DFT results

HSE06 (relaxed in HSE06) predicts that the O-site F dopant in low-density a-InGaZnO4 (5.53 g/cc) (at an O site originally bonded to Ga at 1.83 Å, Zn at 1.98 Å, In at 2.16 Å, Zn at 2.49 Å) (remark: a learned potential made the glass; not checked against measurements; one site in one model) has a Fermi level, counted upwards from the conduction band minimum, at which the ion takes two electrons and parts into a neutral O vacancy and a distant ion (charge +1) of 0.54 eV.